According to HSE06 ΔSCF on r²SCAN+rVV10 geometries, a Si atom (in C2H7O2Si; bonded to 2 O and C, and to O of the surface) of the adsorbed product of the step O-SiMe(OMe)2* + H2O → O-SiMe(OH)(OMe)* + MeOH (earlier: SiMe(OMe)3 binds at O-H and loses OMe as MeOH) on amorphous SiO₂ with 4.1 OH groups/nm² (coverage 0.69 per nm²) (remark: its lab check passed, but had no case like this; one small patch, and a learned potential made the glass; the surface is metastable, as it has a lower form; the product may have lower forms) has an EB(Si 2p3/2) (adsorbate-free surface E_vac = 0, calibrated to one experimental line) of 107.87 eV and a Si 2p3/2 relative binding energy (substrate line set to zero) of -1.04 eV.

At the r²SCAN ΔSCF on r²SCAN+rVV10 geometries level, a Si atom (bonded to 3 H and N, and to N of the surface) of intact adsorbed SiH3(NMe2) on clean TiN(100) (coverage 0.86 per nm²) (remark: its lab check passed, but had no case like this) shows a Si 2p3/2 core-level binding energy relative to EF (calibrated against one experimental peak) of 101.68 eV.

At the PBEsol ΔSCF on r²SCAN+rVV10 geometries level, a surface Si atom (bonded to Si and 2 Ge, and to In of the adsorbate; 0.4 Å below the adsorbate-free surface's top heavy atom) beside reacted InMe3 (split into CH3In (on Ge and Si), CH3 (on Ge) and CH3 (on Si)) on bare Si0.5Ge0.5(100), with buckled dimers (p(2×2)) (coverage 0.82 per nm²) (remark: its lab check passed, but had no case like this; one random arrangement of the alloy; other products may be lower) shows an EB(Si 2p3/2) (adsorbate-free surface E_vac = 0, calibrated to one experimental line) of 104.21 eV and a Si 2p3/2 relative binding energy (substrate line set to zero) of -0.08 eV.

At the r²SCAN ΔSCF on r²SCAN+rVV10 geometries level, a Si atom (bonded to H and 3 N) of intact adsorbed SiH(NMe2)3 on pristine (101) facet of anatase TiO₂ (coverage 0.86 per nm²) (remark: its lab check passed, but had no case like this; at best metastable, as a reacted form is lower) shows an EB(Si 2p3/2) (adsorbate-free surface E_vac = 0, calibrated to one experimental line) of 107.24 eV.

According to HSE06 ΔSCF on r²SCAN+rVV10 geometries, a Si atom (bonded to H and 3 N) of intact adsorbed SiH(NMe2)3 on bare GaAs(110) (coverage 0.74 per nm²) (remark: its lab check passed, but had no case like this) has an EB(Si 2p3/2) (adsorbate-free surface E_vac = 0, calibrated to one experimental line) of 106.78 eV.

According to HSE06 ΔSCF on r²SCAN+rVV10 geometries, a Si atom (bonded to 3 Cl and Si, and to N of the surface; one of 2 alike) of intact adsorbed Si2Cl6 on bare (0001) β-Si₃N₄ (coverage 0.67 per nm²) (remark: its lab check passed, but had no case like this; the surface is metastable, as it has a lower form; partly dissociated, with a bond stretched by over 18%; at best metastable, as a reacted form is lower) has an EB(Si 2p3/2) (adsorbate-free surface E_vac = 0, calibrated to one experimental line) of 107.87 eV and a Si 2p3/2 relative binding energy (substrate line set to zero) of 1.06 eV.

According to r²SCAN ΔSCF on r²SCAN+rVV10 geometries, a Si atom (bonded to H and 3 C) of intact adsorbed SiHMe3 on non-crystalline HfO₂ carrying 6.7 fluorine atoms per nm² of surface (coverage 0.84 per nm²) (remark: its lab check passed, but had no case like this; one small patch, and a learned potential made the glass; the surface is metastable, as it has a lower form) has an EB(Si 2p3/2) (adsorbate-free surface E_vac = 0, calibrated to one experimental line) of 106.36 eV.

At the PBEsol ΔSCF on r²SCAN+rVV10 geometries level, a Si atom (bonded to 4 W of the surface) of reacted SiH2 (split into Si (on W) and 2 × H (on W)) on pristine W(110) (coverage 0.88 per nm²) (remark: its lab check passed, but had no case like this; other products may be lower) shows a Si 2p3/2 core-level binding energy relative to EF (calibrated against one experimental peak) of 98.44 eV.

At the PBEsol ΔSCF on r²SCAN+rVV10 geometries level, a Si atom (in C3H9Si; bonded to 3 C, and to O of the surface) of reacted SiMe3Cl (split into C3H9Si (on O) and Cl (on Ga)) on hydroxylated (010) surface of β-Ga₂O₃ with OH densities of 5.8 nm⁻² (terminal) and 5.8 nm⁻² (bridging) (coverage 0.73 per nm²) (remark: its lab check passed, but had no case like this; other products may be lower) shows an EB(Si 2p3/2) (adsorbate-free surface E_vac = 0, calibrated to one experimental line) of 106.26 eV.

At the RPBE ΔSCF on r²SCAN+rVV10 geometries level, a Si atom (in SiH2; bonded to 2 H, and to 3 Cu of the surface) of the adsorbed product of the step SiH3* → SiH2* + H* (earlier: SiH4 dissociates at its bond to H) on pristine Cu(111) (coverage 1.14 per nm²) (remark: its lab check passed, but had no case like this; the product may have lower forms) shows a Si 2p3/2 core-level binding energy relative to EF (calibrated against one experimental peak) of 99.25 eV.

At the PBEsol ΔSCF on r²SCAN+rVV10 geometries level, a Si atom (bonded to 2 N and 2 C) of intact adsorbed SiMe2(NMe2)2 on pristine Pt(111) (coverage 0.94 per nm²) (remark: its lab check passed, but had no case like this) shows a Si 2p3/2 core-level binding energy relative to EF (calibrated against one experimental peak) of 101.49 eV.

At the PBEsol ΔSCF on r²SCAN+rVV10 geometries level, a Si atom (in I2Si; bonded to 2 I, and to Co and Si of the surface) of reacted SiI4 (split into I2Si (on Co and Si) and 2 × I (on Co and Si)) on clean Si-Co-Si trilayer-terminated CoSi₂(111) (coverage 0.91 per nm²) (remark: its lab check passed, but had no case like this; other products may be lower) shows a Si 2p3/2 core-level binding energy relative to EF (calibrated against one experimental peak) of 100.25 eV and a Si 2p3/2 relative binding energy (substrate line set to zero) of 0.68 eV.

At the PBEsol ΔSCF on r²SCAN+rVV10 geometries level, a Si atom (bonded to 3 O and C) of intact adsorbed SiPh(OMe)3 on amorphous Al₂O₃ with 7.2 OH groups/nm² (coverage 0.45 per nm²) (remark: its lab check passed, but had no case like this; one small patch, and a learned potential made the glass; the surface is metastable, as it has a lower form) shows an EB(Si 2p3/2) (adsorbate-free surface E_vac = 0, calibrated to one experimental line) of 107.66 eV.

At the HSE06 ΔSCF on r²SCAN+rVV10 geometries level, a Si atom (bonded to 3 C and Cl) of intact adsorbed SiMe3Cl on bare 4H-SiC(112̄0) (coverage 0.93 per nm²) (remark: its lab check passed, but had no case like this; at best metastable, as a reacted form is lower; less sure, as electrons probably drifted into a level that the hole pulls down) shows an EB(Si 2p3/2) (adsorbate-free surface E_vac = 0, calibrated to one experimental line) of 107.23 eV and a Si 2p3/2 relative binding energy (substrate line set to zero) of 1.66 eV.

According to PBEsol ΔSCF on r²SCAN+rVV10 geometries, a surface Si atom (bonded to 4 Ni and Si, and to Cl of the adsorbate; level with the adsorbate-free surface's top heavy atom) beside intact adsorbed GaCl3 on bare (010) surface of NiSi (space group Pnma, b < a and b < c) (coverage 0.89 per nm²) (remark: its lab check passed, but had no case like this; the thin slab distorts; the surface is metastable, as it has a lower form; partly dissociated, with a bond stretched by over 18%; at best metastable, as a reacted form is lower) has a Si 2p3/2 core-level binding energy relative to EF (calibrated against one experimental peak) of 100.11 eV and a Si 2p3/2 relative binding energy (substrate line set to zero) of 0.34 eV.

At the HSE06 ΔSCF on r²SCAN+rVV10 geometries level, a surface Si atom (bonded to 3 Si, and to Co of the adsorbate; level with the adsorbate-free surface's top heavy atom) beside the adsorbed product of the step Si-H* + CoCp(CO)2 → Si-Co(CO)2* + CpH on dimerized Si(100) (2×1) with a monolayer of H, one on each dimer atom (coverage 0.85 per nm²) (remark: its lab check passed, but had no case like this; the product may have lower forms) shows an EB(Si 2p3/2) (adsorbate-free surface E_vac = 0, calibrated to one experimental line) of 104.10 eV and a Si 2p3/2 relative binding energy (substrate line set to zero) of 0.19 eV.

At the RPBE ΔSCF on r²SCAN+rVV10 geometries level, a Si atom (bonded to 2 Cl, and to O and Ir of the surface) of intact adsorbed SiCl2 on Ir(111) slab with a p(2×2) array of O adatoms in threefold fcc positions (¼ monolayer) (coverage 0.98 per nm²) (remark: its lab check passed, but had no case like this; a bond of the surface opens) shows a Si 2p3/2 core-level binding energy relative to EF (calibrated against one experimental peak) of 100.66 eV.

According to HSE06 ΔSCF on r²SCAN+rVV10 geometries, a Si atom (in Cl2Si; bonded to 2 Cl, and to 2 O of the surface) of the adsorbed product of the step SiCl3* → SiCl2* + Cl* (earlier: Si2Cl6 dissociates at its bond to SiCl3; SiCl3 = trichlorosilyl) on unfunctionalized (101̄0) face of ZnO in the wurtzite structure (coverage 0.75 per nm²) (remark: its lab check passed, but had no case like this; the product may have lower forms) has an EB(Si 2p3/2) (adsorbate-free surface E_vac = 0, calibrated to one experimental line) of 108.13 eV.

According to PBEsol ΔSCF on r²SCAN+rVV10 geometries, a Si atom (bonded to C and 3 Cl) of intact adsorbed SiMeCl3 on Ru(0001), with a quarter layer of O in hcp hollows (2×2) (coverage 0.99 per nm²) (remark: its lab check passed, but had no case like this; at best metastable, as a reacted form is lower) has a Si 2p3/2 core-level binding energy relative to EF (calibrated against one experimental peak) of 102.56 eV.

At the PBEsol ΔSCF on r²SCAN+rVV10 geometries level, a Si atom (bonded to 4 Cl, and to 2 O of the surface) of intact adsorbed SiCl4 on AlN (101̄0) face with all top aluminum sites singly occupied by OH and all top nitrogen sites singly occupied by hydrogen (coverage 1.08 per nm²) (remark: its lab check passed, but had no case like this; the surface is metastable, as it has a lower form; at best metastable, as a reacted form is lower) shows an EB(Si 2p3/2) (adsorbate-free surface E_vac = 0, calibrated to one experimental line) of 107.76 eV.

According to HSE06 ΔSCF on r²SCAN+rVV10 geometries, a Si atom (in C3H9Si; bonded to 3 C, and to F of the surface) of reacted SiMe3Cl (split into C3H9FSi (with F from the slab, with no bond to the surface) and Cl (on Ga)) on GaN(10-10), with one F on each top Ga and one H on each top N (coverage 1.01 per nm²) (remark: its lab check passed, but had no case like this; other products may be lower) has an EB(Si 2p3/2) (adsorbate-free surface E_vac = 0, calibrated to one experimental line) of 107.07 eV.

At the HSE06 ΔSCF on r²SCAN+rVV10 geometries level, a Si atom (in C3H9Si; bonded to 3 C, and to C of the surface) of the adsorbed product of the step C-H* + SiMe3(NMe2) → C-SiMe3* + HNMe2 on fully H-terminated diamond(111), one H per top-layer C (coverage 1.14 per nm²) (remark: its lab check passed, but had no case like this; the product may have lower forms) shows an EB(Si 2p3/2) (adsorbate-free surface E_vac = 0, calibrated to one experimental line) of 104.50 eV.

At the r²SCAN ΔSCF on r²SCAN+rVV10 geometries level, a surface Si atom (bonded to Si and 4 Ti, and to W of the adsorbate; level with the adsorbate-free surface's top heavy atom) beside intact adsorbed W(NtBu)2(NMe2)2 on clean C54-TiSi₂(001) (coverage 0.64 per nm²) (remark: its lab check passed, but had no case like this; the thin slab distorts; the surface is metastable, as it has a lower form; partly dissociated, with a bond stretched by over 18%; a bond of the surface opens) shows a Si 2p3/2 core-level binding energy relative to EF (calibrated against one experimental peak) of 98.99 eV, a Si 2p3/2 relative binding energy (substrate line set to zero) of 0.02 eV, an initial-state contribution to the Si 2p3/2 core-level shift relative to the substrate peak of 0.05 eV and a Si 2p3/2 XPS shift due to final-state effects, measured from the substrate's own peak of -0.03 eV.

At the PBEsol ΔSCF on r²SCAN+rVV10 geometries level, a Si atom (bonded to 4 Cl, and to Ta of the surface) of intact adsorbed SiCl4 on TaN(100) (cubic, clean, distorted) (coverage 0.65 per nm²) (remark: its lab check passed, but had no case like this; the thin slab distorts; the surface is metastable, as it has a lower form; partly dissociated, with a bond stretched by over 18%; the slab is probably too thin, so it may be 0.4 eV off; at best metastable, as a reacted form is lower) shows a Si 2p3/2 core-level binding energy relative to EF (calibrated against one experimental peak) of 101.80 eV.